[r2SCAN, from the optical spectrum] Sc3ZrO (scandium zirconium oxide) (Cm, no. 8): Drude plasma frequency = 0.98 eV
[r2SCAN, from the optical spectrum] Ti2Te (titanium telluride) (C2/m, no. 12): Drude plasma frequency = 1.54 eV
[r2SCAN, from the optical spectrum] YB2C2 (P4/mbm): Drude plasma frequency = 5.20 eV
[r2SCAN+rVV10, from the optical spectrum] Sr3Bi2O (strontium bismuth oxide) (Cmcm, no. 63): Drude plasma frequency = 4.34 eV
[r2SCAN, from the optical spectrum] SrIrSi3 (strontium iridium silicide) (I4mm, no. 107): Drude plasma frequency = 4.33 eV
[r2SCAN, from the optical spectrum] InZr3N2 (indium zirconium nitride) (P63/mmc, no. 194): Drude plasma frequency = 2.72 eV
[r2SCAN, from the optical spectrum] Ni2BiS (nickel bismuth sulfide) (P4/nmm, no. 129): Drude plasma frequency = 4.11 eV
[r2SCAN, from the optical spectrum] GeVO2 (R-3m, no. 166): Drude plasma frequency = 5.33 eV
[r2SCAN, from the optical spectrum] Sc3CoSi2 (scandium cobalt silicide) (Pnma, no. 62): Drude plasma frequency = 1.45 eV
[r2SCAN, from the optical spectrum] Fe-Pd compound Fe3Pd8 (I4/mmm, no. 139): Drude plasma frequency = 6.51 eV
[r2SCAN, from the optical spectrum] KNd2S3 (potassium neodymium sulfide) (P63/mmc, no. 194): Drude plasma frequency = 3.00 eV
[r2SCAN+rVV10, from the optical spectrum] L21 AlNi2Sc: Drude plasma frequency = 5.42 eV
[r2SCAN, from the optical spectrum] Ho-Ni-Pb compound Ho5NiPb3 (P63/mcm, no. 193): Drude plasma frequency = 2.29 eV
[r2SCAN, from the optical spectrum] Ir4Si5 (iridium silicide) (P21/m, no. 11), wavelength: 633, thickness: 10: Drude plasma frequency = 3.53 eV
[r2SCAN, from the optical spectrum] La3ZnSi3 (Cmcm): Drude plasma frequency = 1.89 eV
[PBEsol, from the optical spectrum] Co2ZnSi (cobalt zinc silicide) (P4/mmm, no. 123), wavelength: 555, thickness: 200: Drude plasma frequency = 4.48 eV